* AlF3(s) [R-3c], etch reaction AlF3(s) + 3 Hdmae(g) → Al(dmae)3(g) + 3 HF(g) (dmae = 2-dimethylaminoethoxide): rev-vdW-DF2//r²SCAN+rVV10 (remark: only r2SCAN+rVV10 has a lab check's verdict) overall reaction energy per atom removed 2.74 eV
* hydroxylated α-cristobalite SiO2(101) (single silanols, 4.9 OH/nm²), surface O atom (bonded to H and Si, and to In of the adsorbate; 0.1 Å above the adsorbate-free surface's top heavy atom) beside intact adsorbed InMe2(OiPr), areal coverage of 0.61 per square nanometer: r²SCAN ΔSCF on r²SCAN+rVV10 geometries (remark: its lab check passed, but had no case like this; at best metastable, as a reacted form is lower) E_B(O 1s) (adsorbate-free surface E_vac = 0, calibrated to one experimental line) 539.25 eV, O 1s BE shift from the substrate signal 1.27 eV, initial-state component of the O 1s binding energy shift with respect to the substrate line 1.10 eV, relaxation contribution to the O 1s chemical shift with respect to the substrate peak 0.17 eV
* individual W adatom at the Al(111) B-step with triangular microfacets: r²SCAN+rVV10 (remark: this method missed its lab check on barriers; the adatom is metastable, as it's lower once it enters or rearranges the surface; it may sink or react before it hops) upper-terrace surface diffusion activation energy, hop mechanism 0.317 eV, step-down diffusion barrier via the hopping mechanism, relative to the upper-edge site 0.862 eV, excess energy of the hop-down transition state over the terrace-hop transition state 0.559 eV, descent saddle-point energy for the exchange mechanism, relative to the upper-edge adsorption site 0.081 eV, additional step-edge barrier for exchange descent, taken as descent saddle energy minus terrace saddle energy -0.222 eV
* AlIr [Pm-3m], randomly placed Cl atoms on Ir sites, mean over directions with stationary atoms, defect-to-lattice-site ratio 11.8:100, or 24% of the iridium positions: LDA + Kubo-Greenwood on PBEsol geometries (remark: spin-orbit coupling, which is left out, would probably raise it; the lattice partly rebuilt itself on relaxing; a cell changed shape, which a film might not allow; not fully relaxed) ρ_0 267 uOhm cm, concentration-normalised residual resistivity of the defects 23 μΩ cm per % of sites
* polar Pca2₁ Hf0.5Zr0.5O2 containing Sr on 3.12% of cation sites together with compensating O-site vacancies on 1.56% of O sites, (001)-oriented film at +2% epitaxial strain, biaxial, one Zr16Hf15SrO63 special quasirandom structure, uniform switching through the t-phase: PBEsol (remark: not checked against measurements; the tetragonal structure is no minimum here, so the path may pass by others) energy offset of the reversed-polarization state from the starting state, without dopant migration 19.8 meV per formula unit, spontaneous polarization P_s (half the switched charge along c) 42.3 μC cm⁻²
* gas-phase dissociation InCl2(hmds)⁺ → InCl2⁺ + hmds, hmds: bis(trimethylsilyl)amido: ωB97M-V//ωB97X-D3(BJ) (remark: not checked against measurements) reaction energy for dissociation at 0 K 3.13 eV
* single Os atom adsorbed on Ir(100): transition-state theory on PBEsol with r²SCAN+rVV10's prefactor (remark: the same calculation in r2SCAN+rVV10 missed its lab check on barriers) single-path hopping rate in the most favourable direction at 25 °C 1.1e-12 s⁻¹, single-path hopping rate in the most favourable direction at 100 °C 8.3e-08 s⁻¹, single-path hopping rate in the most favourable direction at 250 °C 0.030 s⁻¹, single-path hopping rate in the most favourable direction at 400 °C 37 s⁻¹
* AlN(10-10) surface with one NH2 bonded to each topmost Al atom and one H to each topmost N atom, reaction N-H* + AlH3(NMe3) → N-AlH2(NMe3)* + H2 (first ligand exchange), simulation cell of area 0.93 nm²: rev-vdW-DF2//r²SCAN+rVV10 (remark: r2SCAN+rVV10 missed its lab check on barriers; a higher saddle may lie on the way; a lower path may exist; other bonds change too) reverse barrier from the adsorbed products 1.86 eV
* molybdenite (MoS2) [P6_3/mmc], (P_S + C_S) complex, 2H polytype, at the measured lattice, charge -1, C3v symmetry, local vibrational mode: the 2nd highest of 2: HSE06 harmonic frequency 557 cm^-1
* partially F-substituted H–Si(111), one H per top Si atom before 7.8 H→F exchanges per nm², one impact of a neutral 25 eV Ar atom, polar angle 0°, aim 0.1 Å from highest Si, trajectory clearing F at 1.6 Å above the top by 0.10 Å and Si at the top by 0.10 Å, T_slab = 0 K, depth origin at the host's highest atom, positive downward: r²SCAN molecular dynamics (remark: one trajectory, not a mean) lattice kinetic energy of the slab at time 91.9 fs 9.31 eV, lattice kinetic energy of the slab at time 132.7 fs 3.09 eV, lattice kinetic energy of the slab at time 174.7 fs 4.11 eV, lattice kinetic energy of the slab at time 216.7 fs 3.38 eV, lattice kinetic energy of the slab at time 258.7 fs 3.59 eV, lattice kinetic energy of the slab at time 300.7 fs 3.26 eV
* AlCTi2 [P6_3/mmc], MAX phase: r2SCAN q_Bader(Al), site coordinated by 6 Ti + 6 Al -0.80 e, Bader charge of Ti on the site beside 3 C 1.42 e, Bader charge of C on the site beside 6 Ti -2.04 e
* amorphous Hf2Si2O5N2, reaction Si-O + HCl → Si-Cl + H-O of one molecule with one Si-O bond, at one 1.6 Å bond picked for a low transition state and for a low product, with the attacked Si bonded to 3 O and 1 N, and the leaving O to 1 Si and 1 Hf at an angle of 137° to the bond: r²SCAN+rVV10 (remark: a learned potential made the glass; other bonds change too; the attacked bond doesn't fully break) ZPE correction to the reaction energy (from the gas-phase molecule and pristine glass) 0.16 eV
* amorphous Y2Si2O7, one H2 molecule, at one cell's lowest site, centred 2.57 Å from the nearest atom of the undisturbed glass, closest contact H to O 2.24 Å, at rest: r²SCAN+rVV10 (remark: a learned potential made the glass) harmonic wavenumber ν̃ of the highest-frequency guest mode in a rigid glass matrix 4230 cm^-1, guest harm. vib. freq. (2nd highest, glass fixed) 650 cm^-1, 3rd highest guest harmonic frequency in the frozen-host approximation 510 cm^-1, 4th highest harmonic frequency of the guest (host atoms fixed) 380 cm^-1, 5th highest harmonic frequency of the guest (host atoms fixed) 350 cm^-1, 6th highest harmonic frequency of the guest (host atoms fixed) 290 cm^-1
* gas-phase ligand-exchange reaction WOF4 + SiCl(CH3)3 → WOClF3 + SiF(CH3)3: ωB97X-D3(BJ) activation entropy ΔS‡ at 298 K and 1 bar for the singlet pathway from isolated reactants -179.5 J/(mol K), ZPE contribution to ΔH‡ relative to the separated reactants on the singlet surface 3.0 kJ/mol
* perovskite BaZrO3:Nb,N (1 Nb_Zr + 1 N_O per 8 f.u.), most stable configuration found, fully relaxed cell, P4 symmetry: r²SCAN+rVV10 (remark: not checked against measurements) effective coordination number of Zr 6, largest zirconium shift from the ideal position 0.06 Å, average length of the bonds to niobium 2.011 Å, shortest Nb–ligand distance 1.846 Å, effective coordination number of Nb 5.3, largest niobium shift from the ideal position 0.17 Å
* CTi [Fm-3m], He diffusing interstitially, in its stable configuration He displaces C and occupies its site, at the highest-energy transition state for 3D diffusion, He coordinated by 2 Ti and 2 C: r2SCAN (remark: rough, from a coarse k-mesh) Ω_rel 6.8 Å^3
* amorphous gallium-zinc oxide (5:1 Ga:Zn), O atom (bonded to 2 Ga and 1 Zn; 2.98 Å from the defect) at an O vacancy holding one H (charge +1; as H on metal; the missing O was bonded to 3 Ga; nearest metals Ga at 1.8 Å, Ga at 2.3 Å, Ga at 3.1 Å, Zn at 3.1 Å and Ga at 3.5 Å): LAK on r²SCAN geometries (remark: such values missed their lab check; a learned potential made the glass) nuclear quadrupole coupling constant C_Q of ¹⁷O 5.51 MHz
* hydroxylated wurtzite ZnO(0001) (5.6 bridging OH nm⁻²), reaction OH* + H2S → SH* + H2O (surface group's replacement), surface supercell of 1.08 nm²: r²SCAN+rVV10 (remark: the polar slab has an unscreened field) change in the pre-reaction adsorption energy on including ZPE 0.04 eV
* clean RuAl(110) surface, ordered monolayer of the thiol C6HF5S (R-SH → RS* + ½ H2, R = pentafluorophenyl), molecular coverage 2.66 nm⁻², 1 per periodic cell: BEEF-vdW on rev-vdW-DF2 geometries (remark: this kind of calculation missed its lab check; r2SCAN+rVV10's magnetism here may be an artefact; such changes were mostly too negative; a packing with broken molecules is lower, so the layer may not last) work-function modification Δϕ due to the coating 0.34 eV
* zinc blende InP, (O_P + C_P) complex, minimum-energy configuration at every charge state: r2SCAN relaxation volume in charge state 0 -34.1 Å^3, (dE_f/dε_∥)_min over orientations, (001) biaxial strain, tension positive, q = 0 116 meV/%, maximum dE_f/dε over defect orientations for biaxial tensile strain in the (001) plane, charge state 0 140 meV/%, dE_f/dε for uniaxial stress ∥ [110] (ε > 0 in tension, q = 0, min. over orientations) 26 meV/%, strain derivative of the defect formation energy for uniaxial stress along [110] (tensile strain positive), charge state 0, maximum over defect orientations 92 meV/%
* amorphous In-Ga oxide (In:Ga = 1:5), O atom (neighbours Ga at 1.88 Å (which has 4 O), Ga at 1.92 Å (5 O), Ga at 1.92 Å (5 O)), defect-free, quenched sample 4, 1 eV broadening, energy scale calibrated to ZnO's measured peak: r²SCAN with a full core hole (remark: not checked against measurements; a learned potential made the glass) O K-edge absorption cross section at the 1st of 3 peaks 1.21 Mb, oxygen K-edge photoabsorption cross section at peak 2 of 3 0.90 Mb, maximum cross-section of the 3rd of 3 peaks in the O K-edge absorption spectrum 0.78 Mb
* MoSi2 [I4/mmm], Mg migration by the interstitial mechanism: optB86b-vdW on r²SCAN geometries (remark: not checked against measurements) migration energy in the (001) plane 1.83 eV, upper-bound activation energy for migration in three dimensions 3.51 eV
* polar orthorhombic (Pca21) HfO2 with Er on 6.25% of the cation sites and compensating vacancies on 1.56% of the O sites, clamped to the polar phase's (001) plane at +2% biaxial strain, in its own lowest orientation, one quasi-random Hf30Er2O63 cell: PBEsol (remark: not checked against measurements) short lattice constant of the pseudocubic cell 4.974 Å, intermediate edge length of the pseudocubic cell 5.132 Å, length of the longest pseudocubic cell edge 5.345 Å
* V at the Ru/TiN coincidence phase boundary, (0001) plane of Ru against the Ti-terminated (111) plane of TiN, solute coverage 1 atom per 1.01 nm², 16:13 coincidence cell, 13.9° rotation, TiN strained 0.3% and 0.3%: r2SCAN (remark: this method missed its lab check; an idealized interface, with no sites tried inside the TiN; the conductor would break within itself first) change in ideal work of separation per segregant atom, Rice-Wang thermodynamic model, segregant on the TiN fracture surface (negative if embrittling) 1.51 eV, areal change in work of separation caused by the solute (negative if embrittling), solute on the TiN fracture surface 0.24 J m-2
* zircon-type O4SiZr, (Y_Zr + F_O) complex, charge +1, spin 1/2, about C1 symmetry, nucleus: O with 1 Si at 1.67 Å, 1 Zr at 2.20 Å and 1 Y at 2.62 Å, with the most spin: PBEsol on HSE06 geometries ¹⁷O hyperfine coupling (A_xx + A_yy + A_zz)/3 -23.1 MHz, anisotropic ¹⁷O hyperfine coupling constant b (A∥ = a + 2b) -50.8 MHz, nuclear quadrupole coupling constant of ¹⁷O -4.41 MHz, atomic spin population (Voronoi partitioning) 0.336 electrons
* monoclinic ZrO2 [P21/c], C on O's site next to Si on Zr's site, charge +3, spin 1/2, on the O site with 3 Zr at a mean 2.09 Å, about C1 symmetry, nucleus: O with 1 C at 1.37 Å and 2 Zr at 2.14 to 2.21 Å, 1.37 Å from the atom with the most spin: r²SCAN on HSE06 geometries (remark: in a test radical the isotropic part was over 25% off the all-electron value) ¹⁷O hyperfine coupling (A_xx + A_yy + A_zz)/3 -19.4 MHz, anisotropic ¹⁷O hyperfine coupling constant b (A∥ = a + 2b) -12.7 MHz
* h-BN [P63/mmc], C on B's site next to a vacancy of N, at the measured lattice, charge -1, spin 1/2, about C1 symmetry, nucleus: N with 3 B at 1.44 to 1.47 Å, 2.83 Å from the atom with the most spin: HSE06 (remark: this charge is never the stable one) a_iso(¹⁴N) 0.68 MHz, axial part b of the ¹⁴N hyperfine interaction (A∥ = a_iso + 2b) 1.49 MHz, ¹⁴N nuclear quadrupole coupling constant -0.71 MHz, asymmetry parameter of the electric-field-gradient (EFG) tensor 0.47, atomic spin population (Voronoi partitioning) 0.026 electrons, PAW-sphere s spin population of the atom 0.001 electrons
* MoBr4 on Si-terminated Mo3Si(110) with 17.7 preadsorbed Si atoms per nm², A = 1.35 nm²: RPBE//rev-vdW-DF2 (remark: the same calculation in rev-vdW-DF2 missed its lab check on clean surfaces; the surface itself rearranges; the search may have missed a lower arrangement of the layer) adsorption energy E_ads (negative = bound) -1.01 eV
* nitrided SiO2/4H-SiC (polar faces), O atom (bonded to 2 Si at 1.59 to 1.70 Å with an angle of 134°; 1.8 Å from the defect's centre; 2.1 Å into the amorphous SiO2 from the interface at the C face (000-1) of 4H-SiC) at an O vacancy (charge +2; 1.5 Å into the amorphous SiO2 from the interface at the C face (000-1) of 4H-SiC) in a stack: r²SCAN ΔSCF on HSE06 geometries (remark: atoms' shifts narrowly missed their lab check; one small model of the interface; a final state kept from drawing electrons into an empty level) O 1s binding energy shift relative to the average inside the defect-free amorphous SiO2 1.88 eV
* interstitial O2 in a-InGaZnO with In:Ga:Zn = 1:4:1, void-adjacent site average: DD-PBE0 (remark: a learned potential made the glass; not checked against measurements, and a related check on crystals missed) transition level (0/2-) below E_c 1.25 eV, acceptor level (0/1-) below E_c 1.32 eV, double acceptor level (1-/2-) below E_c 1.17 eV
* NTa [P-6m2], free-standing 1.3 nm thick (0001) film, 9 atomic layers thick, Ta-terminated top and bottom, top side covered with 6.7 ordered N adatoms per nm²: RPBE on rescaled r²SCAN geometries (remark: not checked against measurements) [E(slab + n N) − E(slab) − (n/2) E(N2)]/n without ZPE -2.06 eV
* gas-phase protolysis TaHCp2(OH)2 + H2O → TaCp2(OH)3 + H2: PW6B95-D3(BJ)//ωB97X-D3(BJ) (remark: the same calculation in ωB97M-V missed its lab check on activation energies) ΔH‡ (298 K, singlet path, vs. separated reactants) 80.8 kJ/mol